DFT results

formula & space group & case & method & result \\
\hline
Hf₂GeTe₂ & R-3m & - & r²SCAN & bulk modulus K 34 GPa \\
La₂SiO₅(10-1) surface & P2₁/c & slab: large & the study of adsorption in HSE06+D4 (starting from r2SCAN's structures) & OH adsorption energy (HSE06+D4) 1.64 eV \\